First-principles data

r2SCAN meta-GGA predicts that La3Mg7Rh4 (C2/m) has a ħω_p (intraband, unscreened) of 3.09 eV, a lowest principal unscreened plasma frequency of 2.57 eV, an energy of the lowest-lying plasmon of 11.86 eV, a plasmonic figure of merit −ε′/ε″ at 633 nm of 0.25, a solar absorptivity of the opaque material of 37 % and a light transmittance τv of a 10 nm layer of 25 %. r2SCAN meta-GGA gives TiCo2Pd (P4/mmm) a ħω_p (intraband, unscreened) of 3.93 eV, a lowest principal unscreened plasma frequency of 3.86 eV, an energy of the lowest-lying plasmon of 11.11 eV, a solar absorptivity of the opaque material of 40 %, a light transmittance τv of a 10 nm layer of 8 % and a width of the hyperbolic frequency range of 0.00 eV. r2SCAN meta-GGA gives La2RhGe2 (C2/m) a ħω_p (intraband, unscreened) of 2.41 eV, a lowest principal unscreened plasma frequency of 1.96 eV, an energy of the lowest-lying plasmon of 13.92 eV, a solar absorptivity of the opaque material of 50 %, a light transmittance τv of a 10 nm layer of 27 % and a width of the hyperbolic frequency range of 0.00 eV. r2SCAN meta-GGA predicts that Pt2ZrGa (P63/mmc) has a ħω_p (intraband, unscreened) of 4.37 eV, a lowest principal unscreened plasma frequency of 3.04 eV, an energy of the lowest-lying plasmon of 14.18 eV, a solar absorptivity of the opaque material of 52 %, a light transmittance τv of a 10 nm layer of 35 % and a width of the hyperbolic frequency range of 0.07 eV. r2SCAN meta-GGA predicts that Ba2Au3Al4Ge (P-4m2) has a ħω_p (intraband, unscreened) of 3.98 eV, a lowest principal unscreened plasma frequency of 2.10 eV, an energy of the lowest-lying plasmon of 11.62 eV, a plasmonic figure of merit −ε′/ε″ at 633 nm of 0.28, a solar absorptivity of the opaque material of 37 % and a light transmittance τv of a 10 nm layer of 28 %. r2SCAN meta-GGA predicts that AuCu3-type ScIn3 (Pm-3m) has a ħω_p (intraband, unscreened) of 6.19 eV, an energy of the lowest-lying plasmon of 12.25 eV, a plasmonic figure of merit −ε′/ε″ at 633 nm of 0.59, a solar absorptivity of the opaque material of 31 %, a light transmittance τv of a 10 nm layer of 18 % and an avg. Im ε_inter for λ from 800 to 2500 nm of 35. r2SCAN meta-GGA gives Pd6Pt5Sn (Cmmm) a ħω_p (intraband, unscreened) of 5.01 eV, a lowest principal unscreened plasma frequency of 4.42 eV, a plasmonic figure of merit −ε′/ε″ at 633 nm of 0.77, a solar absorptivity of the opaque material of 26 %, a light transmittance τv of a 10 nm layer of 22 % and a width of the hyperbolic frequency range of 0.00 eV. r2SCAN meta-GGA predicts that Sc4IrCu3 (P4/mmm) has a ħω_p (intraband, unscreened) of 4.81 eV, a lowest principal unscreened plasma frequency of 4.73 eV, an energy of the lowest-lying plasmon of 13.17 eV, a plasmonic figure of merit −ε′/ε″ at 633 nm of 0.19, a solar absorptivity of the opaque material of 41 % and a light transmittance τv of a 10 nm layer of 45 %. r2SCAN meta-GGA predicts that CaMg2Ga (Cmcm) has a ħω_p (intraband, unscreened) of 4.24 eV, a lowest principal unscreened plasma frequency of 3.98 eV, an energy of the lowest-lying plasmon of 11.50 eV, a plasmonic figure of merit −ε′/ε″ at 633 nm of 0.49, a solar absorptivity of the opaque material of 35 % and a light transmittance τv of a 10 nm layer of 19 %. r2SCAN meta-GGA predicts that Sc4Pd3Ag (P4/mmm) has a ħω_p (intraband, unscreened) of 5.61 eV, a lowest principal unscreened plasma frequency of 4.26 eV, a plasmonic figure of merit −ε′/ε″ at 633 nm of 0.83, a solar absorptivity of the opaque material of 38 %, a light transmittance τv of a 10 nm layer of 59 % and an avg. Im ε_inter for λ from 800 to 2500 nm of 17. r2SCAN meta-GGA predicts that Cr3Rh2Ir3 (Immm) has a ħω_p (intraband, unscreened) of 4.47 eV, a lowest principal unscreened plasma frequency of 3.59 eV, a plasmonic figure of merit −ε′/ε″ at 633 nm of 0.09, a solar absorptivity of the opaque material of 32 %, a light transmittance τv of a 10 nm layer of 11 % and a width of the hyperbolic frequency range of 0.00 eV. r2SCAN meta-GGA predicts that ZrIr4Zn2Sn (P4/mmm) has a ħω_p (intraband, unscreened) of 4.16 eV, a lowest principal unscreened plasma frequency of 3.66 eV, an energy of the lowest-lying plasmon of 18.79 eV, a solar absorptivity of the opaque material of 44 %, a light transmittance τv of a 10 nm layer of 24 % and a width of the hyperbolic frequency range of 0.00 eV. r2SCAN meta-GGA gives Fe3GaC (R-3m) a ħω_p (intraband, unscreened) of 1.92 eV, an energy of the lowest-lying plasmon of 16.90 eV, a solar absorptivity of the opaque material of 51 %, a light transmittance τv of a 10 nm layer of 30 %, a width of the hyperbolic frequency range of 0.00 eV and an avg. Im ε_inter for λ from 800 to 2500 nm of 29. r2SCAN meta-GGA predicts that In2Ga3 (R-3m) has a ħω_p (intraband, unscreened) of 8.39 eV, a lowest principal unscreened plasma frequency of 7.72 eV, an energy of the lowest-lying plasmon of 12.33 eV, a plasmonic figure of merit −ε′/ε″ at 633 nm of 2.5, a solar absorptivity of the opaque material of 10 % and a light transmittance τv of a 10 nm layer of 10 %. r2SCAN meta-GGA gives LaYPd5Si2 (P4/mmm) a ħω_p (intraband, unscreened) of 3.41 eV, a lowest principal unscreened plasma frequency of 3.19 eV, an energy of the lowest-lying plasmon of 12.83 eV, a plasmonic figure of merit −ε′/ε″ at 633 nm of 0.07, a solar absorptivity of the opaque material of 42 % and a light transmittance τv of a 10 nm layer of 20 %. r²SCAN+rVV10 gives AgBr2 (C2/m) a ħω_p (intraband, unscreened) of 3.31 eV, a lowest principal unscreened plasma frequency of 0.40 eV, an energy of the lowest-lying plasmon of 3.02 eV, an interband absorption edge of 0.87 eV, a photon-energy span of the clear window above the plasmon of 0.63 eV and a plasmonic figure of merit −ε′/ε″ at 633 nm of 0.56. r2SCAN meta-GGA predicts that Ti3Ta2B6 (Cmmm) has a ħω_p (intraband, unscreened) of 4.37 eV, a lowest principal unscreened plasma frequency of 3.29 eV, an energy of the lowest-lying plasmon of 22.44 eV, a solar absorptivity of the opaque material of 47 %, a light transmittance τv of a 10 nm layer of 25 % and a width of the hyperbolic frequency range of 0.00 eV. r2SCAN meta-GGA predicts that Sc2Ni3Cu (P6_3/mmc) has a ħω_p (intraband, unscreened) of 3.22 eV, a lowest principal unscreened plasma frequency of 2.68 eV, an energy of the lowest-lying plasmon of 9.84 eV, a plasmonic figure of merit −ε′/ε″ at 633 nm of 0.49, a solar absorptivity of the opaque material of 35 % and a light transmittance τv of a 10 nm layer of 21 %. r2SCAN meta-GGA gives UPb (I4_1/amd) a ħω_p (intraband, unscreened) of 2.87 eV, a solar absorptivity of the opaque material of 44 %, a light transmittance τv of a 10 nm layer of 18 % and an avg. Im ε_inter for λ from 800 to 2500 nm of 31. r2SCAN meta-GGA gives Pt5Zn2Sn (Pbam) a ħω_p (intraband, unscreened) of 2.92 eV, a lowest principal unscreened plasma frequency of 2.71 eV, a plasmonic figure of merit −ε′/ε″ at 633 nm of 0.49, a solar absorptivity of the opaque material of 35 %, a light transmittance τv of a 10 nm layer of 17 % and a width of the hyperbolic frequency range of 0.00 eV. r2SCAN meta-GGA predicts that Cr2GaC (R-3m) has a ħω_p (intraband, unscreened) of 2.31 eV, a lowest principal unscreened plasma frequency of 1.35 eV, an energy of the lowest-lying plasmon of 13.58 eV, a solar absorptivity of the opaque material of 45 %, a light transmittance τv of a 10 nm layer of 23 % and a width of the hyperbolic frequency range of 0.00 eV. r2SCAN meta-GGA gives CaAu4Al3 (P4/mmm) a ħω_p (intraband, unscreened) of 6.18 eV, a lowest principal unscreened plasma frequency of 3.89 eV, an energy of the lowest-lying plasmon of 10.38 eV, a plasmonic figure of merit −ε′/ε″ at 633 nm of 1.1, a solar absorptivity of the opaque material of 23 % and a light transmittance τv of a 10 nm layer of 26 %. r2SCAN meta-GGA predicts that Au2Zn2Bi (I4/mmm) has a ħω_p (intraband, unscreened) of 6.88 eV, a lowest principal unscreened plasma frequency of 5.41 eV, an energy of the lowest-lying plasmon of 11.75 eV, a plasmonic figure of merit −ε′/ε″ at 633 nm of 0.67, a solar absorptivity of the opaque material of 26 % and a light transmittance τv of a 10 nm layer of 18 %. r2SCAN meta-GGA predicts that Sn3SbAs4 (Cmmm) has a ħω_p (intraband, unscreened) of 7.87 eV, an energy of the lowest-lying plasmon of 16.30 eV, a plasmonic figure of merit −ε′/ε″ at 633 nm of 0.80, a solar absorptivity of the opaque material of 21 %, a light transmittance τv of a 10 nm layer of 9 % and a width of the hyperbolic frequency range of 0.00 eV. r2SCAN meta-GGA gives LaY2Ni4Ga2 (C2/m) a ħω_p (intraband, unscreened) of 3.26 eV, a lowest principal unscreened plasma frequency of 2.42 eV, an energy of the lowest-lying plasmon of 13.24 eV, a plasmonic figure of merit −ε′/ε″ at 633 nm of 0.18, a solar absorptivity of the opaque material of 40 % and a light transmittance τv of a 10 nm layer of 28 %. r2SCAN meta-GGA gives PrNi2B2C (I4/mmm) a ħω_p (intraband, unscreened) of 4.77 eV, a lowest principal unscreened plasma frequency of 4.09 eV, a solar absorptivity of the opaque material of 46 %, a light transmittance τv of a 10 nm layer of 23 % and an avg. Im ε_inter for λ from 800 to 2500 nm of 11. r2SCAN meta-GGA predicts that Ta3Ir4Al (P4/mmm) has a ħω_p (intraband, unscreened) of 6.63 eV, a lowest principal unscreened plasma frequency of 5.83 eV, a solar absorptivity of the opaque material of 42 %, a light transmittance τv of a 10 nm layer of 21 %, a width of the hyperbolic frequency range of 0.00 eV and an avg. Im ε_inter for λ from 800 to 2500 nm of 15. r2SCAN meta-GGA gives Ti2V3Co (R-3m) a ħω_p (intraband, unscreened) of 2.86 eV, a lowest principal unscreened plasma frequency of 2.67 eV, an energy of the lowest-lying plasmon of 9.65 eV, a plasmonic figure of merit −ε′/ε″ at 633 nm of 0.30, a solar absorptivity of the opaque material of 36 % and a light transmittance τv of a 10 nm layer of 18 %. r²SCAN+rVV10 predicts that Ba2GaSb2 (Ibam) has a ħω_p (intraband, unscreened) of 2.05 eV, a lowest principal unscreened plasma frequency of 1.19 eV, an energy of the lowest-lying plasmon of 9.80 eV, an interband absorption edge of 0.35 eV, a solar absorptivity of the opaque material of 64 % and a light transmittance τv of a 10 nm layer of 38 %. r2SCAN meta-GGA gives La3RhPd2In3 (P-62m) a ħω_p (intraband, unscreened) of 3.42 eV, a lowest principal unscreened plasma frequency of 3.18 eV, an energy of the lowest-lying plasmon of 11.99 eV, a plasmonic figure of merit −ε′/ε″ at 633 nm of 0.06, a solar absorptivity of the opaque material of 44 % and a light transmittance τv of a 10 nm layer of 30 %. r2SCAN meta-GGA gives Ti2Ir5Si (Pbam) a ħω_p (intraband, unscreened) of 2.74 eV, a lowest principal unscreened plasma frequency of 2.15 eV, a solar absorptivity of the opaque material of 44 %, a light transmittance τv of a 10 nm layer of 12 %, a width of the hyperbolic frequency range of 0.00 eV and an avg. Im ε_inter for λ from 800 to 2500 nm of 26. r2SCAN meta-GGA predicts that V2Mo2C3 (C2/m) has a ħω_p (intraband, unscreened) of 4.24 eV, a lowest principal unscreened plasma frequency of 3.41 eV, an energy of the lowest-lying plasmon of 12.75 eV, a solar absorptivity of the opaque material of 40 %, a light transmittance τv of a 10 nm layer of 21 % and a width of the hyperbolic frequency range of 0.00 eV.